Simulation summary

Calculations on an unsupported nanowire of diameter 0.45 nm with its axis along [001], made of TiSi2 (titanium disilicide) [Cmcm, #63] (4 atoms per repeat, as TiSi3, 300 K, current along the wire) with PBEsol on rescaled r²SCAN geometries (remark: not checked against measurements; partly reconstructed from the ideal cut) yield a ballistic conductance of 1.87 G₀, a ballistic conductance per cross-sectional area of 0.921 ×10¹⁵ S/m², a ratio to the bulk's ballistic conductance per area of 2.40, a ratio to the bulk's conductivity (at the same constant relaxation time) of 1.86 and a share of the ballistic conductance in the majority spin channel of 95 %.
With DFT (r2SCAN), we obtain for a free-standing 0.62 nm diameter [100] nanowire of Al3Zr [I4/mmm] (D023 structure, 7 atoms per repeat, as Al5Zr2, 300 K, current along the wire) (remark: not checked against measurements; magnetic here, unlike the bulk, perhaps spuriously) a ballistic conductance of 3.60 G₀, a ballistic conductance per cross-sectional area of 0.926 ×10¹⁵ S/m², a ratio to the bulk's ballistic conductance per area of 2.13, a ratio to the bulk's conductivity (at the same constant relaxation time) of 1.64 and a share of the ballistic conductance in the majority spin channel of 42 %.
With DFT (r2SCAN), we obtain for a free-standing 0.65 nm diameter [110] nanowire of Pt2Si [I4/mmm] (12 atoms per repeat, as Pt8Si4, 300 K, current along the wire) (remark: not checked against measurements; partly reconstructed from the ideal cut) a ballistic conductance (Fermi level shifted by -0.2 eV) of 2.06 G₀, a ballistic conductance (Fermi level shifted by -0.1 eV) of 2.49 G₀, a ballistic conductance (Fermi level shifted by +0.1 eV) of 2.02 G₀ and a ballistic conductance (Fermi level shifted by +0.2 eV) of 2.87 G₀.
With RPBE on rescaled r²SCAN geometries, we obtain for an unsupported nanowire of diameter 0.48 nm with its axis along [110], made of Ta2Si (ditantalum silicide) [I4/mcm, #140] (10 atoms per repeat, as Ta6Si4, 300 K, current along the wire) (remark: not checked against measurements) a ballistic conductance of 1.73 G₀, a ballistic conductance per cross-sectional area of 0.715 ×10¹⁵ S/m², a ratio to the bulk's ballistic conductance per area of 1.80, a ratio to the bulk's conductivity (at the same constant relaxation time) of 2.76 and a share of the ballistic conductance in the majority spin channel of 58 %.